Simulation summary

With transition-state theory on r²SCAN+rVV10, we obtain for the reaction OH* + AcOH → OAc* + H2O (AcOH = acetic acid) on amorphous SiO2 with 4.1 OH/nm² (1.45 nm² surface unit cell, gas-phase pressure of 10 Pa) (remark: this method missed its lab check on sticking probabilities; one patch of a glass that a learned potential made; the slab has a lower form) a log10 of the net turnover frequency in s⁻¹ at 150 °C, neglecting competing reactions of -0.9, a log10 of the net turnover frequency in s⁻¹ at 250 °C, neglecting competing reactions of -1.0, a log10 of the net turnover frequency in s⁻¹ at 350 °C, neglecting competing reactions of -1.0 and a log10 of the net turnover frequency in s⁻¹ at 450 °C, neglecting competing reactions of -1.0. Calculations on the reaction Mo(MeCp)(CO)2(NO) → O* + C8H7MoNO2* (Mo(MeCp)(CO)2(NO) = dicarbonyl(methylcyclopentadienyl)(nitrosyl)molybdenum) on bare W(110) (1.13 nm² cell, gas at 10 Pa) with transition-state theory on rev-vdW-DF2//r²SCAN+rVV10 (remark: this method missed its lab check on sticking probabilities; an upper limit; no saddle was found; the adsorbed molecule has a nearly broken bond) yield a log10 of the net turnover frequency in s⁻¹ at 150 °C, neglecting competing reactions of 4.2, a log10 of the net turnover frequency in s⁻¹ at 250 °C, neglecting competing reactions of 4.2, a log10 of the net turnover frequency in s⁻¹ at 350 °C, neglecting competing reactions of 4.1 and a log10 of the net turnover frequency in s⁻¹ at 450 °C, neglecting competing reactions of 4.1. Calculations on the reaction O-[C4H12NSi]* + MoCl5 → O-MoCl4* + [C4H12NSi]Cl at a full inhibitor layer of bis(dimethylamino)dimethylsilane (bound by SiMe2(NMe2)2 + H* → SiC4H12N* + C2H7N; 1.7 per nm²) on amorphous HfO2 with 6.7 OH/nm² (1.19 nm² surface unit cell, gas-phase pressure of 10 Pa) with transition-state theory on optB88-vdW//r²SCAN+rVV10 (remark: not checked against measurements; an unconfirmed saddle; one patch of a glass that a learned potential made; other bonds change too; with estimated vibrations) yield a log10 of the net turnover frequency in s⁻¹ at 250 °C, neglecting competing reactions of 0.0, a log10 of the net turnover frequency in s⁻¹ at 400 °C, neglecting competing reactions of -0.4 and a log10 of the net turnover frequency in s⁻¹ at 550 °C, neglecting competing reactions of -0.5. With transition-state theory on rev-vdW-DF2//r²SCAN+rVV10, we obtain for the reaction F* + aniline → NHPh* + HF on amorphous Al2O3 with 7.2 F per nm² (1.11 nm² cell, gas at 10 Pa) (remark: this method missed its lab check on sticking probabilities; includes a rearrangement of the surface; one patch of a glass that a learned potential made; the slab has a lower form) a log10 of the net turnover frequency in s⁻¹ at 150 °C, neglecting competing reactions of -13.0, a log10 of the net turnover frequency in s⁻¹ at 250 °C, neglecting competing reactions of -7.8, a log10 of the net turnover frequency in s⁻¹ at 350 °C, neglecting competing reactions of -4.6 and a log10 of the net turnover frequency in s⁻¹ at 450 °C, neglecting competing reactions of -3.8. Calculations on the reaction Si(OH)(OtBu)3 → Si(OtBu)3* + OH* (Si(OH)(OtBu)3 = tris(tert-butoxy)(hydroxy)silane) on bare Ru(0001) surface (1.01 nm² surface unit cell, gas-phase pressure of 10 Pa) with transition-state theory on r²SCAN+rVV10 (remark: this method missed its lab check on sticking probabilities; a lower path may exist; crowded by its periodic images; the product can fall back, so it assumes a further step that takes 1 s; with estimated vibrations) yield a log10 of the net turnover frequency in s⁻¹ at 150 °C, neglecting competing reactions of 1.5, a log10 of the net turnover frequency in s⁻¹ at 250 °C, neglecting competing reactions of 1.8, a log10 of the net turnover frequency in s⁻¹ at 350 °C, neglecting competing reactions of 0.9 and a log10 of the net turnover frequency in s⁻¹ at 450 °C, neglecting competing reactions of -1.2. Calculations on the reaction [C2H3O2]* + Ru(chd)(CO)3 → [C2H3O2]Ru(chd)(CO)2* + CO (Ru(chd)(CO)3 = tricarbonyl(1,3-cyclohexadiene)ruthenium) at a full inhibitor layer of acetic acid (bound by AcOH + NH2* → C2H3O2* + NH3; 4.3 per nm²), less one molecule per cell, on non-crystalline Si3N4 with 4.3 surface NH2 and 4.3 surface NH per square nanometer (1.16 nm² surface unit cell, gas-phase pressure of 10 Pa) with transition-state theory on ωB97M-V//r²SCAN+rVV10 (remark: not checked against measurements; from a constrained structure, not a true saddle; its edge-sharing tetrahedra may be unusually reactive; one patch of a glass that a learned potential made; the separated products may be too high; the slab has a lower form; with estimated vibrations) yield a log10 of the net turnover frequency in s⁻¹ at 150 °C, neglecting competing reactions of -14.2, a log10 of the net turnover frequency in s⁻¹ at 250 °C, neglecting competing reactions of -11.6 and a log10 of the net turnover frequency in s⁻¹ at 350 °C, neglecting competing reactions of -9.8. Calculations on the reaction Ru(EtCp)2 → C14H17Ru* + H* (by C-H scission; Ru(EtCp)2 = bis(ethylcyclopentadienyl)ruthenium) at a full inhibitor layer of ethanol (bound by EtOH → C2H5O* + ½ H2; 5.9 per nm²), less one molecule per cell, on bare Mo(110) surface (1.54 nm² surface unit cell, gas-phase pressure of 10 Pa) with transition-state theory on rev-vdW-DF2//r²SCAN+rVV10 (remark: not checked against measurements; assumes that the H is carried off; the reference layer relaxed to a lower form; with estimated vibrations) yield a log10 of the net turnover frequency in s⁻¹ at 150 °C, neglecting competing reactions of -5.9, a log10 of the net turnover frequency in s⁻¹ at 250 °C, neglecting competing reactions of -5.1 and a log10 of the net turnover frequency in s⁻¹ at 350 °C, neglecting competing reactions of -4.5. Calculations on the reaction [C5H4N]* + MoO2Cl2 → Cl* + [C5H4N]MoO2Cl* at a full inhibitor layer of pyridine (bound by pyridine → C5H4N* + ½ H2; 4.5 per nm²) on bare (100) face of TiN (1.78 nm² surface unit cell, gas-phase pressure of 10 Pa) with transition-state theory on optB88-vdW//r²SCAN+rVV10 (remark: not checked against measurements; from a constrained structure, not a true saddle; the adsorbed precursor is ionized, so this holds only at about one per cell; the product can fall back, so it assumes a further step that takes 1 s; the top may be a constrained point on the way into the layer; with estimated vibrations) yield a log10 of the net turnover frequency in s⁻¹ at 250 °C, neglecting competing reactions of -21.2, a log10 of the net turnover frequency in s⁻¹ at 400 °C, neglecting competing reactions of -19.7 and a log10 of the net turnover frequency in s⁻¹ at 550 °C, neglecting competing reactions of -18.6.